LDA on PBEsol geometries predicts that carbon atoms inserted at random interstitial positions in Co in No. 194 (6.2 per 100 lattice sites, begun with parallel moments) has a mean size of an atom's magnetic moment of 1.31 μB and a largest size of an atom's magnetic moment of 1.66 μB.
r2SCAN on PBEsol geometries predicts that FeSi2 in amorphous form (melt-quenched, begun with parallel moments) (remark: some moments ended antiparallel, which may not be the lowest order; this functional tends to overestimate metals' moments; a learned potential made the glass) has a mean size of an atom's magnetic moment of 0.08 μB and a largest size of an atom's magnetic moment of 1.26 μB.
r2SCAN on PBEsol geometries predicts that randomly placed Al vacancies in Al3V in I4/mmm (D022 structure, 6.2 per 100 lattice sites, or 8% of the Al sites, begun with parallel moments) (remark: a cell changed shape, which a film might not allow; this functional tends to overestimate metals' moments) has a mean size of an atom's magnetic moment of 0.23 μB and a largest size of an atom's magnetic moment of 2.12 μB.